We ran DFT-PBEsol on 3C-CSi in F-43m (remark: doubtful: it includes the strain energy of another functional's geometry) and found that its energy per atom referenced to the R3m structure is 0.94 meV/atom.